First-principles data

Compound; Symmetry; System; Method; Remark; Result
alpha-quartz SiO2; P3221; point defect C_i, charge 0, C1 symmetry, local vibrational mode: the highest of 2, mainly a stretch of O-C; HSE06 at r²SCAN's lattice; its lab check passed, but had no case like this; harmonic wavenumber 1727 cm-1
diamond cubic Si; -; H_i-N_i pair, charge 0, C1 symmetry, local vibrational mode: the 3rd highest of 4; RPBE at r²SCAN's lattice; the structure may be metastable in r2SCAN; harmonic wavenumber for a supercell of 64 lattice sites with single-k-point sampling 1027 cm-1
α-Al2O3; -; Zr_Al-H_i pair, charge 0, C3 symmetry, local vibrational mode: the 2nd highest of 2, 2-fold degenerate; HSE06 at r²SCAN's lattice; -; harmonic wavenumber 1187 cm-1
NH2/NH-terminated β-Si3N4(0001) (6.0 NH2 nm⁻², 6.0 NH nm⁻²); -; "band of the Si-N stretch of NH2 bonded to Si (mixed with the bend of CH bonded to two C and Hf; motion of the slab's own bonds; one mode per cell) at the reacting site after the step N-H* + Hf(MeCp)2Me(OMe) → N-Hf(MeCp)2(OMe)* + CH4, in-plane cell area of 1.5 nm²"; DFT (PBEsol); "such values missed their lab check in r2SCAN+rVV10; the product may have lower forms"; harmonic wavenumber 824 cm-1
hydroxylated monoclinic HfO2(-111), with 2.3 terminal OH and 2.3 bridging OH per nm²; -; "band of the O-C stretch of C bonded to Mo and O (the higher in wavenumber of 2 such; one mode per cell) at the reacting site after the step Mo(CO)6 → Mo(CO)5* + CO, 1.3 nm² cell"; r²SCAN+rVV10; "such values missed their lab check in r2SCAN+rVV10; the product may have lower forms"; "harmonic wavenumber 1928 cm-1; harmonic wavenumber with deuterium substituted for hydrogen 1927 cm-1"